compound & space group & method & remark & result \\
\hline
Fm-3m K2Se(110) on P-43m Cu3NbS4(110) & - & r²SCAN+rVV10 with HSE06 band edges & - & valence offset (film less substrate) 0.0726 eV; conduction offset (film less substrate) 0.455 eV \\
tetragonal Cu2GaAlS4 & I-42m, #121 & GGA-PBEsol & - & formation energy -0.71 eV per atom \\
Fm-3m CaF2(110) on P42/mnm MgF2(100) & - & r²SCAN+rVV10 & - & work of separation 0.706 J/m²; shortest distance across 1.93 Å; interface dipole -3.22 eV \\
Ta3WC3 & R3m & the RPA on formation and cohesion (on r²SCAN's orbitals) & - & formation energy by the RPA -0.59 eV per atom; cohesive energy by the RPA 8.30 eV per atom \\
CdF2(111)/ZrMo2O8(20-1) heterojunction & - & r²SCAN+rVV10 with HSE06 band edges & - & valence offset (film less substrate) -1.16 eV; conduction offset (film less substrate) -0.260 eV \\
tetragonal Sr2CaCd2Sb2F4 & I4/mmm, #139 & HSE & - & complexity factor of the holes in HSE06 3.5; hole mass in HSE06, in the lightest direction 0.23 mₑ; least vertical distance from the holes' band to the next, near its edge, in HSE06 0.42 eV; assured complexity factor of the holes in HSE06 3.5; assured density-of-states mass of the holes in HSE06 0.81 mₑ \\
tetragonal Ni4Zn2Si & P4/mmm, #123 & r²SCAN & - & volume 11.8 Å³ per atom \\
Pnma SrGd2O4(101) on P42/nmc HfO2(100), fit 3 & - & r²SCAN+rVV10 & - & work of separation 1.81 J/m²; shortest distance across 2.05 Å; interface dipole -1.38 eV \\
MgTe(10-10)/CsS(010) heterojunction & - & r²SCAN+rVV10 with HSE06 band edges & - & valence offset (film less substrate) -0.116 eV; conduction offset (film less substrate) 0.294 eV \\
BAs(001)–Tb interface & - & r²SCAN & - & interface energy -1.53 J/m² \\
Hf(10-11)/SrHfO3(001) stack & - & r²SCAN+rVV10 with HSE06 band edges & this method failed a lab check: a barrier's change between two metals on one substrate & electron barrier 0.834 eV; hole barrier 4.91 eV \\
cubic HfTaC2 & Fd-3m, #227 & r²SCAN & - & bulk modulus 294 GPa \\
Fm-3m LiF(100) on P21/m ZrSe3(001) & - & r²SCAN+rVV10 with HSE06 band edges & - & valence offset (film less substrate) -3.51 eV; conduction offset (film less substrate) 7.40 eV \\
TiO2(100) (P4_2/mnm)/Zn2V2O7(111) heterojunction & - & r²SCAN+rVV10 with HSE06 band edges & - & valence offset (film less substrate) 0.371 eV; conduction offset (film less substrate) 0.294 eV \\
K2S(111)/Rb2Te(111) heterojunction & - & r²SCAN+rVV10 with HSE06 band edges & - & valence offset (film less substrate) -0.494 eV; conduction offset (film less substrate) 0.340 eV \\
GaAs0.6875Sb0.3125/In0.125Al0.875As on AlAs0.875Sb0.125(001) & - & HSE06 + spin-orbit coupling & - & electron barrier from the first layer into the second 0.207 eV; hole barrier from the first layer into the second 0.863 eV; calculated first layer's gap 0.862 eV; calculated second layer's gap 1.93 eV \\